First-principles data

When aragonite (CaCO3) is calculated with HSE06, the magnetic moment is 0.0 μB/atom. When ordered Cs0.2Rb0.8F in C2/m is calculated with r2SCAN+rVV10, the formation energy from the elements is -2.9 eV atom⁻¹.